Calculated properties

| Formula | System | Functional | Remark | Ir-C distance in the transition state (breaking bond) [Å] | C-O distance in the transition state (forming bond) [Å] | Magnitude of the transition state's imaginary frequency (rigid slab) [cm-1] | Net Bader charge on the adsorbate in the transition state [e] | Zero-point correction to the forward barrier [eV] |
|---|---|---|---|---|---|---|---|---|
| reaction Ir(hfac)(CO)2* + O* → Ir(hfac)(CO)* + CO2* on Ir(111) precovered with 5.0 O per nm² | 1.61 nm² cell, hfac: hexafluoroacetylacetonate | rev-vdW-DF2 | the barrier may be far too high, as the path may not begin at the reactant's lowest pose; the barrier may be too low, as DFT didn't follow the whole path; DFT didn't follow the whole path | 2.69 | 1.90 | 406 | -0.75 | -0.03 |